| crystal | symmetry | functional | remark | mixing energy relative to Cr3W2 and Nb3W2 in the C2/m structure [meV atom⁻¹] |
|---|---|---|---|---|
| Nb5CrW4 | Cm | HSE06 | doubtful: it includes the strain energy of another functional's geometry | 1.399 |